r²SCAN-L run on AlAu3 [I4/mmm] finished: R(589 nm) = 69.80 %, n(589 nm) = 1.747, absorption index k at 589 nm = 3.949, n(193 nm) = 1.596, absorption index k at 193 nm = 1.653
r2SCAN run on Ni4In2SnSb [Pm] finished: mass density = 9.099 g/cm³, average nearest-neighbor distance ⟨d_NN⟩ = 2.574 Å, unit-cell parameter a = 5.369 Å, b-axis lattice constant = 3.972 Å, c-axis lattice parameter = 6.032 Å, β (conventional cell) = 90.43 degrees
HISS run on cubic Laves phase uranium dialuminide, uniaxial strain ε = +2% along [001] finished: magnetic moment per atom = 1.06 μ_B/atom
MS-B86bl run on ZnMoF6 [R-3] finished: magnetic moment per atom = 0.25 μ_B/atom
r2SCAN run on Rb2Si3Te5 [C2/m] finished: formation enthalpy = -0.34 eV per atom
r2SCAN run on Co4RhHf5 [P4/mmm] finished: density of states N(E) averaged over approximately E_F ± 0.2 eV = 0.981 states/eV per atom
r2SCAN run on AlNaS2 [P-3m1] finished: formation enthalpy = -1.39 eV per atom
vdW-DF run on In3Te4 [R-3m], +3% [0001] uniaxial strain, lateral dimensions fixed finished: density of states N(E) averaged over approximately E_F ± 0.2 eV = 0.201 states/eV per atom
HSE06+D3 run on C6H4F4Br2N2 [P-1] (remark: doubtful) finished: reciprocal of the direction-averaged inverse hole effective mass = 2.109 m_e
r2SCAN run on Fe6IrSi [R-3m], on the lattice of Fe6IrGa finished: magnetic moment per atom = 2.16 μ_B/atom
PBEsol run on ordered Cd0.75Hg0.25Te [Pmm2] finished: volume per atom = 34.3 Å³ per atom
r2SCAN run on CuGeP2 [Pmm2] finished: density of states N(E) averaged over approximately E_F ± 0.4 eV = 0.316 states/eV per atom, ΔE relative to the I-42d configuration = -21.74 meV per atom